First-principles data

Q: What does HSE give for C6H12O6Re2S2 [P-1, no. 2] (at 2 GPa) (remark: doubtful)?
A: The mean electron effective mass is 4.94 electron masses.

Task: estimate the PBEsol+SOC result for LaCO [C2/m, no. 12].
Answer: theoretical smallest direct gap 2.887 eV

Q: What does rev-vdW-DF2 give for VInSbF6 [P3, no. 143] (spins parallel)?
A: The lattice constant a is 5.867 Å, the lattice constant c is 5.015 Å, the density is 4.459 g/cm³ and the mean distance to the nearest neighbour is 2.120 Å.

Task: estimate the HSE result for ZrGe [F-43m] (remark: doubtful: it includes the strain energy of another functional's geometry).
Answer: energy relative to the Pnma structure 1122 meV/atom

Q: What does WC give for CdHg3S2TeSe [Imm2] (Imm2 order with 50% unlike pairs) (remark: doubtful: it includes the strain energy of another functional's geometry)?
A: The energy relative to the Amm2 order is -3.310 meV/atom.

Task: estimate the r²SCAN result for Hf2Ni2Zn3 [C2/m, no. 12].
Answer: density of states within about 0.2 eV of the Fermi level 0.502 states/eV per atom

Task: estimate the HSE result for SrMnAl6 [P4/mmm, no. 123].
Answer: net magnetic moment 0.44 μB per atom

Q: What does r²SCAN give for TiNbSb [I4mm]?
A: The density of states within about 0.2 eV of the Fermi level is 0.557 states/eV per atom, the mean Fermi velocity is 3.912 10⁵ m/s, the shear modulus (Hill average) is 82.30 GPa, the Young's modulus (Hill average) is 207.8 GPa, the elastic constant C11 is 226.1 GPa and the elastic constant C12 is 102.7 GPa.

Q: What does GGA-PBEsol give for Sc4PtNi2Al [R-3m, no. 166] (-0.5% biaxial strain in the (0001) plane)?
A: The volume is 16.7 Å³ per atom.

Task: estimate the HSE06+D3(BJ) result for alpha-O [C2/m] (started as C2/c).
Answer: largest spin moment on one atom 0.830 μB and energy relative to the C2/m structure -0.47 meV/atom

Task: estimate the PET-OMat-S (machine-learned potential) result for Sr3MnO [Pm-3m, no. 221] (remark: without LO-TO splitting).
Answer: highest zone-center phonon frequency 181 cm⁻¹

Task: estimate the GW (G₀W₀@r2SCAN) result for Hf2SiGeO8 [Cmmm, no. 65].
Answer: theoretical smallest direct gap 3.768 eV